DFT results

Ta4ZnGaC2 [P-6m2] | r2SCAN+SOC (remark: doubtful: it includes the strain energy of another functional's geometry) | ΔE_f -0.54 eV/atom
CuHfNS(11-20) slab [R-3m], 9.0 Å thick film | r2SCAN+D3(BJ)-ATM | γ_surf 1.36 J m⁻²
NaICl2 [P63/mmc], (11-20) surface, 10.9 Å film | r2SCAN+rVV10 (remark: doubtful: it includes the strain energy of another functional's geometry) | γ_surf 0.18 J m⁻²
AuCuTeSe3 [P21/m], Po substituting for Te, 1 in 8 | HSE06 (remark: doubtful) | calculated max. energy gap near E_F 0.373 eV | calculated energy of the lowest unoccupied state relative to the highest occupied state 0.373 eV
MnFeHfSi2 [I-4m2] | SevenNet-l3i5 (machine-learned potential) | single-crystal elastic constant C44 65.99 GPa | ν_VRH 0.343 | longitudinal wave velocity of the polycrystalline aggregate 5.328 km s⁻¹ | aggregate shear-wave velocity V_S 2.603 km s⁻¹ | Θ_D (elastic) 360.9 K
Rh3Cu7(110) slab [C2/m], 7.0 Å thick film | PBEsol | γ_surf 2.17 J m⁻²
L12 Ni3Ge [Pm-3m], Ru_Ge center, 1 out of 8 | r2SCAN+rVV10 | D(E) averaged from about 0.4 eV below to about 0.4 eV above E_F 0.695 states/eV per atom | spin polarization near E_F -21.08 % | net magnetic moment of the simulation cell (spin only) 6.158 μB | maximum site-projected spin moment 1.616 μB
Ni8InSn2 [Immm] | HSE06 | D(E) averaged from about 0.4 eV below to about 0.4 eV above E_F 0.534 states/eV per atom
Ti2V2CN3 [R-3m], P_N center (next to 6 V), 1 out of 12 | vdW-DF | D(E) averaged from about 0.4 eV below to about 0.4 eV above E_F 0.428 states/eV per atom | spin polarization near E_F 9.41 % | net magnetic moment of the simulation cell (spin only) 2.51 μB | maximum site-projected spin moment 1.155 μB
Ca2Ni3AlSi4 [P-4m2], Sn substituting for Al, 1 in 4 | HISS | D(E) averaged from about 0.4 eV below to about 0.4 eV above E_F 0.285 states/eV per atom
Au5In5Sn2Bi3 [R3m] | r2SCAN | D(E) averaged from about 0.4 eV below to about 0.4 eV above E_F 0.390 states/eV per atom
Zr5RuFe4(101) slab [P4/mmm], 6.2 Å thick film | r2SCAN | γ_surf 2.16 J m⁻²